monoclinic (P21/c) Hf₀.₅Zr₀.₅O₂ where Gd and Ge occupy 12.5% and 6.25% of the cation sites and compensating vacancies occupy 3.12% of the O sites (fully relaxed, single Hf₁₃Zr₁₃Gd₄Ge₂O₆₂ SQS) was studied in r2SCAN+rVV10 (remark: the cell is held, and may deform if free), where its mean Born effective charge of Gd equals 4.01 e, its mean Born effective charge of Hf equals 5.09 e, its mean Born effective charge of Zr equals 5.20 e, its mean Born effective charge of Ge equals 4.18 e and its mean Born effective charge of O equals -2.55 e.
Within r2SCAN+rVV10, Gd/Ta co-substituted HfO₂ (monoclinic, P21/c) with cation fractions of 6.25% and 6.25%, respectively (fully relaxed, single Hf₂₈Gd₂Ta₂O₆₄ SQS) is found to have a mean Born effective charge of Gd of 4.00 e, a mean Born effective charge of Hf of 5.16 e, a mean Born effective charge of Ta of 6.21 e and a mean Born effective charge of O of -2.58 e.
Within r2SCAN+rVV10, Gd,Sc-codoped polar orthorhombic (Pca2_1) Hf₀.₅Zr₀.₅O₂ with Gd on 6.25% and Sc on 6.25% of the cation sites and compensating vacancies on 3.12% of the O sites (fully relaxed, single Hf₁₄Zr₁₄Gd₂Sc₂O₆₂ SQS) (remark: the polar phase is strongly distorted) is found to have a mean Born effective charge of Gd of 4.01 e, a mean Born effective charge of Hf of 5.18 e, a mean Born effective charge of Zr of 5.29 e, a mean Born effective charge of Sc of 3.96 e and a mean Born effective charge of O of -2.62 e.
gadolinium-doped tetragonal Hf₀.₅Zr₀.₅O₂ (space group P42/nmc) with Gd on 6.25% of its cation sites and compensating vacancies on 1.56% of its O sites (polar-phase (111) in-plane lattice, ε∥ = -3%, this phase in its lowest-energy epitaxial orientation, single quasirandom Hf₁₅Zr₁₅Gd₂O₆₃ supercell) was studied in r2SCAN+rVV10 (remark: the tetragonal cell is distorted, and is tetragonal only on average), where its mean Born effective charge of Gd equals 4.01 e, its mean Born effective charge of Hf equals 5.16 e, its mean Born effective charge of Zr equals 5.30 e and its mean Born effective charge of O equals -2.62 e.
tetragonal (P42/nmc) ZrO₂ co-doped with 3.12 at.% Gd and 3.12 at.% Nb (cation basis) (fully relaxed, single Zr₃₀GdNbO₆₄ SQS) was studied in r2SCAN+rVV10, where its mean Born effective charge of Gd equals 4.08 e, its mean Born effective charge of Zr equals 5.46 e, its mean Born effective charge of Nb equals 6.06 e and its mean Born effective charge of O equals -2.72 e.
gadolinium-doped HfO₂, monoclinic P21/c polymorph, 6.25% cation-site substitution, 1.56% of O sites vacant as compensation (polar-phase (001) in-plane lattice, ε∥ = +1%, this phase in its lowest-energy epitaxial orientation, single quasirandom Hf₃₀Gd₂O₆₃ supercell) was studied in r2SCAN+rVV10, where its mean Born effective charge of Gd equals 3.93 e, its mean Born effective charge of Hf equals 5.10 e and its mean Born effective charge of O equals -2.55 e.
P42/nmc ZrO₂ containing 3.12 cation% Gd, 3.12 cation% Ga and compensating vacancies on 1.56% of O sites (fully relaxed, single Zr₃₀GdGaO₆₃ SQS) was studied in r2SCAN+rVV10, where its mean Born effective charge of Gd equals 4.07 e, its mean Born effective charge of Zr equals 5.40 e, its mean Born effective charge of Ga equals 3.29 e and its mean Born effective charge of O equals -2.69 e.
polar Pca2₁ Hf₀.₅Zr₀.₅O₂ containing Gd on 12.5% of cation sites together with compensating O-site vacancies on 3.12% of O sites (fully relaxed, single Hf₁₄Zr₁₄Gd₄O₆₂ SQS) was studied in r2SCAN+rVV10, where its mean Born effective charge of Gd equals 4.01 e, its mean Born effective charge of Hf equals 5.17 e, its mean Born effective charge of Zr equals 5.28 e and its mean Born effective charge of O equals -2.62 e.
gadolinium-doped tetragonal Hf₀.₅Zr₀.₅O₂ (space group P42/nmc) with Gd on 12.5% of its cation sites and compensating vacancies on 3.12% of its O sites (polar-phase (111) in-plane lattice, ε∥ = +2%, this phase in its lowest-energy epitaxial orientation, single quasirandom Hf₁₄Zr₁₄Gd₄O₆₂ supercell) was studied in r2SCAN+rVV10 (remark: the tetragonal cell is distorted, and is tetragonal only on average), where its mean Born effective charge of Gd equals 4.03 e, its mean Born effective charge of Hf equals 5.20 e, its mean Born effective charge of Zr equals 5.30 e and its mean Born effective charge of O equals -2.63 e.
Within r2SCAN+rVV10, Gd/F co-substituted polar orthorhombic HfO₂, Gd at 3.12% of the cation sublattice and F at 1.56% of the anion sublattice (fully relaxed, single Hf₃₁GdO₆₃F SQS) is found to have a mean Born effective charge of Gd of 4.03 e, a mean Born effective charge of Hf of 5.19 e, a mean Born effective charge of O of -2.59 e and a mean Born effective charge of F of -1.56 e.
monoclinic (P21/c) Hf₀.₅Zr₀.₅O₂ where Gd and Sc occupy 3.12% and 3.12% of the cation sites and compensating vacancies occupy 1.56% of the O sites (fully relaxed, single Hf₁₅Zr₁₅GdScO₆₃ SQS) was studied in r2SCAN+rVV10, where its mean Born effective charge of Gd equals 3.98 e, its mean Born effective charge of Hf equals 5.15 e, its mean Born effective charge of Zr equals 5.23 e, its mean Born effective charge of Sc equals 3.80 e and its mean Born effective charge of O equals -2.60 e.
monoclinic (P21/c) HfO₂ where Gd and Ge occupy 12.5% and 6.25% of the cation sites and compensating vacancies occupy 3.12% of the O sites (fully relaxed, single Hf₂₆Gd₄Ge₂O₆₂ SQS) was studied in r2SCAN+rVV10 (remark: a more distorted form of the stress-free monoclinic phase is lower), where its mean Born effective charge of Gd equals 3.94 e, its mean Born effective charge of Hf equals 5.04 e, its mean Born effective charge of Ge equals 4.36 e and its mean Born effective charge of O equals -2.51 e.
Within r2SCAN+rVV10, tetragonal (P42/nmc) ZrO2 with Gd on 12.5% of the cation sites and Ta on 12.5% of the cation sites (stress-free, one quasi-random Zr24Gd4Ta4O64 cell) is found to have a mean Born effective charge of Gd of 4.11 e, a mean Born effective charge of Zr of 5.46 e, a mean Born effective charge of Ta of 6.05 e and a mean Born effective charge of O of -2.68 e.
Within r2SCAN+rVV10, tetragonal (P42/nmc) ZrO2 with Gd on 12.5% of the cation sites and compensating vacancies on 3.12% of the O sites (clamped to the polar phase's (111) plane at +2% biaxial strain, in its own lowest orientation, one quasi-random Zr28Gd4O62 cell) (remark: the tetragonal cell is distorted, and is tetragonal only on average) is found to have a mean Born effective charge of Gd of 4.03 e, a mean Born effective charge of Zr of 5.34 e and a mean Born effective charge of O of -2.67 e.
polar orthorhombic (Pca21) ZrO2 with Gd on 6.25% of the cation sites and compensating vacancies on 1.56% of the O sites (stress-free, one quasi-random Zr30Gd2O63 cell) was studied in r2SCAN+rVV10, where its mean Born effective charge of Gd equals 4.06 e, its mean Born effective charge of Zr equals 5.35 e and its mean Born effective charge of O equals -2.68 e.
Within r2SCAN+rVV10, monoclinic (P21/c) ZrO₂ where Gd and Ge occupy 6.25% and 3.12% of the cation sites and compensating vacancies occupy 1.56% of the O sites (fully relaxed, single Zr₂₉Gd₂GeO₆₃ SQS) is found to have a mean Born effective charge of Gd of 4.00 e, a mean Born effective charge of Zr of 5.27 e, a mean Born effective charge of Ge of 4.00 e and a mean Born effective charge of O of -2.61 e.
Gd,Si-codoped polar orthorhombic (Pca2_1) ZrO₂ with Gd on 6.25% and Si on 3.12% of the cation sites and compensating vacancies on 1.56% of the O sites (fully relaxed, single Zr₂₉Gd₂SiO₆₃ SQS) was studied in r2SCAN+rVV10, where its mean Born effective charge of Gd equals 4.08 e, its mean Born effective charge of Zr equals 5.34 e, its mean Born effective charge of Si equals 3.85 e and its mean Born effective charge of O equals -2.65 e.
Within r2SCAN+rVV10, Hf₀.₅Zr₀.₅O₂ in the tetragonal P42/nmc structure with Gd replacing 6.25% of the cations and F replacing 3.12% of the anions (fully relaxed, single Hf₁₅Zr₁₅Gd₂O₆₂F₂ SQS) is found to have a mean Born effective charge of Gd of 4.05 e, a mean Born effective charge of Hf of 5.26 e, a mean Born effective charge of Zr of 5.37 e, a mean Born effective charge of O of -2.65 e and a mean Born effective charge of F of -1.59 e.
Within r2SCAN+rVV10, gadolinium-doped HfO₂, monoclinic P21/c polymorph, 12.5% cation-site substitution, 3.12% of O sites vacant as compensation (polar-phase (111) in-plane lattice, ε∥ = +2%, this phase in its lowest-energy epitaxial orientation, single quasirandom Hf₂₈Gd₄O₆₂ supercell) is found to have a mean Born effective charge of Gd of 3.99 e, a mean Born effective charge of Hf of 5.10 e and a mean Born effective charge of O of -2.56 e.
monoclinic (P21/c) ZrO2 with Gd on 3.12% of the cation sites and Ta on 3.12% of the cation sites (stress-free, one quasi-random Zr30GdTaO64 cell) was studied in r2SCAN+rVV10, where its mean Born effective charge of Gd equals 4.02 e, its mean Born effective charge of Zr equals 5.31 e, its mean Born effective charge of Ta equals 6.30 e and its mean Born effective charge of O equals -2.65 e.